Simulation summary

Mo1 Nb1 Ru2 (P4/mmm, tetragonal) was studied in DFT-PBEsol, where its DOS within ~0.2 eV of E_F equals 1.136 states/eV per atom, its Fermi-surface average of v_F equals 5.127 10⁵ m/s, its Voigt–Reuss–Hill shear modulus equals 81.30 GPa, its Young's modulus E in the Hill approximation equals 222.1 GPa, its C11 equals 332.1 GPa and its C12 equals 231.8 GPa. Mo1 W1 (C2/m, monoclinic) (+1.5% uniaxial strain along [010]) was studied in DFT-PBEsol, where its DOS within ~0.2 eV of E_F equals 0.543 states/eV per atom, its strain energy equals 3.850 meV/atom and its uniaxial normal stress (compression negative) equals 5.309 GPa. Within DFT (LDA), NbPBr (P-6m2) (+1.5% biaxial strain in the (0001) plane) (remark: doubtful) is found to have a DOS within ~0.2 eV of E_F of 0.430 states/eV per atom. Within LDA (VWN), C1 Li4 Te1 Tl2 (R-3m, rhombohedral) is found to have a DOS within ~0.2 eV of E_F of 0.326 states/eV per atom. Within DFT (LDA), Cd4 S4 Se1 Sn1 (R3m, rhombohedral) is found to have a DOS within ~0.2 eV of E_F of 0.119 states/eV per atom. Within PBE+D3(BJ), Ru2Br3I3 (Amm2) (+2.4% biaxial strain in the (100) plane, other dimensions held) is found to have a DOS within ~0.2 eV of E_F of 0.790 states/eV per atom, a strain energy of 2.958 meV/atom and a mean in-plane stress σ_∥ (positive = tensile) of 0.662 GPa. Within DFT (LDA), Ag1 Al1 Cu1 Ni1 (F-43m, cubic) is found to have a DOS within ~0.2 eV of E_F of 0.397 states/eV per atom and a Fermi-surface average of v_F of 8.564 10⁵ m/s. Within DFT-r2SCAN, Cu4 Ge2 Hf3 (P-62m, hexagonal) is found to have a DOS within ~0.2 eV of E_F of 0.304 states/eV per atom. Within DFT (LDA), Zn3 Zr1 (I4/mmm, tetragonal) is found to have a DOS within ~0.2 eV of E_F of 0.350 states/eV per atom. Within DFT-PBE, Co1 Ru1 Si2 (P4/mmm, tetragonal) is found to have a DOS within ~0.2 eV of E_F of 0.439 states/eV per atom and a Fermi-surface average of v_F of 4.074 10⁵ m/s. Within DFT-PBE, γ-titanium aluminide is found to have a DOS within ~0.2 eV of E_F of 0.907 states/eV per atom, a Fermi-surface average of v_F of 3.693 10⁵ m/s, an isotropically averaged Drude plasma energy of 4.817 eV, a Drude ħω_p (ab-plane component) of 4.983 eV, a Drude plasma energy ħω_p along the c axis of 4.466 eV and a directionally averaged resistivity–mean free path product of 8.888 10⁻¹⁶ Ω m². Within DFT-PBEsol, cubic niobium nitride (at 4.5 GPa) is found to have a DOS within ~0.2 eV of E_F of 0.470 states/eV per atom and a Fermi-surface average of v_F of 8.562 10⁵ m/s.